DFT results

1. CdCa5O6 (Cm), uniaxial strain ∥ [100]: -0.75%: DFT-PBEsol (remark: doubtful) mh* (harmonic average over directions) 2.048 m₀
2. hexagonal delafossite CuScO2, at a pressure of 3 GPa: PBE+SOC (remark: doubtful) mh* (harmonic average over directions) 2.008 m₀
3. Sr2ScTaO6 (P4/mmm): DFT-PBE (remark: doubtful) mh* (harmonic average over directions) 1.481 m₀
4. Sr3AsSb (Pm-3m), at a pressure of 2 GPa: BLYP (remark: doubtful: the gap is so narrow that the bands may be inverted) mh* (harmonic average over directions) 0.077 m₀
5. bismuth telluroiodide, atomically thin sheet: DFT-PBEsol mh* (harmonic average over directions) 0.718 m₀, average two-dimensional elastic modulus E2D 26.06 N/m
6. TiGeSiO6 (P2), uniaxial strain ∥ [001]: -1.2%: DFT-r2SCAN mh* (harmonic average over directions) 2.466 m₀, strain energy 0.583 meV per atom, stress along the uniaxial loading direction (positive for tension) -0.918 GPa
7. SnTi2Pb3O9 (P4mm): DFT-r2SCAN mh* (harmonic average over directions) 0.626 m₀
8. Ti2HfBa3O9 (Pmm2), ε_biax = +2.4% in the (100) plane, all other strains zero: DFT-PBE (remark: doubtful) mh* (harmonic average over directions) 1.395 m₀